Computed values

At the PBEsol on r2SCAN+rVV10 geometries level, the CoSi2/AlN/CoSi2 stack in short circuit ((0001)-oriented wurtzite film, Si-terminated (111) electrodes) (8 cation layers thick, fluorite-structure CoSi2 strained to match the film, single domain with abrupt interfaces) (remark: the same calculation in HSE06 missed its lab check; an electrode reconstructed) shows an electron barrier (interface that the polarization points away from) of 1.53 eV, an electron barrier (interface that the polarization points toward) of 1.96 eV, a hole barrier (interface that the polarization points away from) of 2.71 eV and a hole barrier (interface that the polarization points toward) of 2.27 eV.
According to RPBE on r2SCAN+rVV10 geometries, (111)-oriented polar orthorhombic Hf0.5Zr0.5O2 (space group Pca2_1) between short-circuited (0001)-oriented ruthenium electrodes (6 cation planes thick, ordered alloy, hcp Ru strained to fit the film, abrupt single-domain model, polarization counted from cubic fluorite, with Ta in place of all the outermost cations and 1/2 O added for each outermost cation at its top interface, polarized toward the top interface) (remark: the same calculation in HSE06 missed its lab check; the film became distorted at an interface) has an electron barrier (interface that the polarization points away from) of 1.53 eV, an electron barrier (interface that the polarization points toward) of 1.14 eV, a hole barrier (interface that the polarization points away from) of 2.59 eV and a hole barrier (interface that the polarization points toward) of 2.98 eV.
According to RPBE on r2SCAN+rVV10 geometries, a shorted capacitor of polar (Pca21) Hf0.5Zr0.5O2 (001) between Mo(110) electrodes (8 cation planes thick, ordered alloy, bcc Mo strained to fit the film, abrupt single-domain model, polarization counted from cubic fluorite, with 1/2 H added for each outermost cation at its top interface, polarized away from the top interface) (remark: the same calculation in HSE06 missed its lab check) has an electron barrier (interface that the polarization points away from) of 1.39 eV, an electron barrier (interface that the polarization points toward) of 1.24 eV, a hole barrier (interface that the polarization points away from) of 2.76 eV and a hole barrier (interface that the polarization points toward) of 2.91 eV.
At the PBEsol with a finer k-mesh on r2SCAN+rVV10 geometries level, a (001)-oriented SrRuO3/P4mm-BaTiO3/SrRuO3 heterostructure with RuO2-terminated electrodes under short-circuit boundary conditions (21-cation-layer film, BaO termination, SrRuO3 (cubic perovskite) strained to the film lattice, abrupt monodomain model) (remark: the same calculation in HSE06 missed its lab check; sensitive to spin; a band edge is near the Fermi level in r2SCAN+rVV10, so carriers may spill into the film) shows an electron barrier (interface that the polarization points away from) of 0.82 eV, an electron barrier (interface that the polarization points toward) of 0.06 eV, a hole barrier (interface that the polarization points away from) of 0.98 eV and a hole barrier (interface that the polarization points toward) of 1.75 eV.